Calculated properties

crystal & symmetry & system & functional & remark & result \\
\hline
Ti2AgAl3 & R-3m & Sn_Al defect, sublattice concentration 1/12 & r2SCAN+D3(BJ) & - & near-Fermi-level density of states (DOS, window half-width ≈ 0.4 eV) 0.544 states/eV per atom; electron spin polarization in an energy window around E_F -34.36 %; cell spin magnetic moment 6.408 μB; highest spin magnetic moment among all atomic sites 0.784 μB \\
Zr3TaSi2 & Fmm2 & - & r2SCAN+D3(BJ)-ATM & - & near-Fermi-level density of states (DOS, window half-width ≈ 0.4 eV) 0.421 states/eV per atom \\
PtTa2S6 & C2/m & As substituting for S (site 1 of 3), 1 in 18 & optB88-vdW & - & near-Fermi-level density of states (DOS, window half-width ≈ 0.4 eV) 0.166 states/eV per atom \\
TiW2Al5 & P4/mmm & neutral Al-on-W antisite (next to 12 Al), 32-atom cell & r2SCAN & - & near-Fermi-level density of states (DOS, window half-width ≈ 0.4 eV) 0.476 states/eV per atom \\
Fe12CoGe3 & Pm-3m & As_Ge defect, sublattice concentration 1/6 & OFR2 & - & near-Fermi-level density of states (DOS, window half-width ≈ 0.4 eV) 0.887 states/eV per atom; electron spin polarization in an energy window around E_F -27.37 %; cell spin magnetic moment 52.71 μB; highest spin magnetic moment among all atomic sites 2.488 μB \\
Hf10MoWCu4 & Cmmm & - & BEEF-vdW & - & near-Fermi-level density of states (DOS, window half-width ≈ 0.4 eV) 0.979 states/eV per atom \\
NbMo7 & R-3m & Ta substituting for Nb, 1 in 4 & r2SCAN & - & near-Fermi-level density of states (DOS, window half-width ≈ 0.4 eV) 0.509 states/eV per atom \\
MgY2Sn9 & P4/mmm & Ti_Y defect, sublattice concentration 1/4 & PBEsol & - & near-Fermi-level density of states (DOS, window half-width ≈ 0.4 eV) 0.534 states/eV per atom \\
A15 Cr3Ge & - & Pt_Ge defect, sublattice concentration 1/8 & TM & - & near-Fermi-level density of states (DOS, window half-width ≈ 0.4 eV) 0.779 states/eV per atom \\
Ni2AgIn & P-3m1 & Mg_In defect (6-fold site), sublattice concentration 1/9 & r2SCAN & - & near-Fermi-level density of states (DOS, window half-width ≈ 0.4 eV) 0.813 states/eV per atom \\
B2 RuAl & Pm-3m & - & LDA & - & near-Fermi-level density of states (DOS, window half-width ≈ 0.4 eV) 0.764 states/eV per atom \\
C15 TiCo2 & Fd-3m & Cd substituting for Ti, 1 in 8 & SCAN+rVV10 & - & near-Fermi-level density of states (DOS, window half-width ≈ 0.4 eV) 1.297 states/eV per atom \\
LuPdAl & P31m & Au substituting for Pd (6-fold site), 1 in 9 & r2SCAN+rVV10 & - & near-Fermi-level density of states (DOS, window half-width ≈ 0.4 eV) 0.558 states/eV per atom \\
LaGaBi2 & P6/mmm & Ge_Bi defect (next to 4 Bi and 4 La), sublattice concentration 1/24 & PBEsol & - & near-Fermi-level density of states (DOS, window half-width ≈ 0.4 eV) 0.372 states/eV per atom \\
cubic BaFeO3 & - & As_Fe defect, sublattice concentration 1/7 & HSE06 & - & near-Fermi-level density of states (DOS, window half-width ≈ 0.4 eV) 0.076 states/eV per atom; electron spin polarization in an energy window around E_F 81.76 %; cell spin magnetic moment 25 μB \\
CdSe (cadmium selenide) & Fm-3m & Nb_Cd defect, sublattice concentration 1/16 & HSE06 & - & near-Fermi-level density of states (DOS, window half-width ≈ 0.4 eV) 0.273 states/eV per atom \\
TaSn3S4Se4 & P2/m & As_S defect (next to 2 Sn and 1 Ta), sublattice concentration 1/8 & HISS & - & near-Fermi-level density of states (DOS, window half-width ≈ 0.4 eV) 0.095 states/eV per atom \\
AuIn & P21/m & neutral Au_In defect, 24-site supercell & PBEsol & doubtful: it relaxed to a cell whose proportions differ from the given one's by over 8% & near-Fermi-level density of states (DOS, window half-width ≈ 0.4 eV) 0.322 states/eV per atom \\
Pt4Zn3Al & C2/m & - & r2SCAN & doubtful & near-Fermi-level density of states (DOS, window half-width ≈ 0.4 eV) 0.184 states/eV per atom \\
Y2Pt4Ga3Si & C222 & In_Ga defect (4-fold site), sublattice concentration 1/9 & r2SCAN & - & near-Fermi-level density of states (DOS, window half-width ≈ 0.4 eV) 0.401 states/eV per atom \\
Ta3Cu & Pm-3n & - & r2SCAN+SOC & - & near-Fermi-level density of states (DOS, window half-width ≈ 0.4 eV) 1.090 states/eV per atom \\
Ca8Y & I4/mmm & neutral Vac_Ca defect (next to 10 Ca and 2 Y), 27-site supercell & PBEsol & - & near-Fermi-level density of states (DOS, window half-width ≈ 0.4 eV) 1.456 states/eV per atom \\
Ba2SrGaO & P4/mmm & - & r2SCAN & - & near-Fermi-level density of states (DOS, window half-width ≈ 0.4 eV) 0.638 states/eV per atom; modulus of rigidity (Hill average) 21.71 GPa; Young's modulus (Voigt–Reuss–Hill average) 54.55 GPa; second-order elastic constant C11 62.71 GPa; second-order elastic constant C12 15.23 GPa; second-order elastic constant C13 28.37 GPa \\
NbCo6Al5 & Cmmm & - & PBEsol & - & near-Fermi-level density of states (DOS, window half-width ≈ 0.4 eV) 0.578 states/eV per atom; electron spin polarization in an energy window around E_F 22.08 %; highest spin magnetic moment among all atomic sites 0.396 μB \\